DFT results

Q: What does HISS give for a regular Hf atom (as a self-trapping site) near the interface of amorphous HfO2 on amorphous InGaZn4O7 (distance to interface 1 = 0.6 Å, in a-HfO2, O coordination number 5) (remark: one site in one model; shallow levels aren't counted)?
A: The stable charge state across the a-InGaZn4O7 band gap is 0.00 e.